DFT results

rev-vdW-DF2 predicts that the reaction Hf(CpH)(NH2)Cl2* → Hf(CpH)Cl2* + NH2* on Hf/N-terminated HfN(100) has a stretched Hf-N bond length in the TS geometry (bond breaking) of 2.99 angstrom, a ν_imag of the transition state (magnitude, slab frozen) of 184 cm-1, a transition-state net Bader charge of the adsorbate of -1.30 e and a ZPE correction to E_a,fwd of -0.04 eV.